First-principles data

orthorhombic Hf3TiCN3 (Amm2, #38) by DFT-LDA => calculated energy band gap 0.0 eV